We ran HSE06-D3(BJ)//r²SCAN+rVV10 on the reaction O-Ti(OMe)3* + H2O → O-Ti(OH)(OMe)2* + MeOH (co-reactant's ligand exchange; following O-H* + Ti(OMe)4 → O-Ti(OMe)3* + MeOH; the grafted Ti is bonded to one O and one OH of the surface) on OH-terminated α-cristobalite SiO2(101) with 4.9 OH nm⁻² as single silanols (simulation cell of area 1.63 nm²) (remark: not checked against measurements) and found that its pre-reaction adsorption energy (negative = energetically favorable) is -0.74 eV, its ΔE_rxn (separated reactants → separated products) is 0.06 eV, its reaction energy at the best site found, after byproduct desorption and relative to the separated reactants is 0.12 eV, its ΔE_rxn from separated reactants to products still adsorbed on the surface is -0.61 eV and its desorption energy E_des of the gaseous product is 0.67 eV.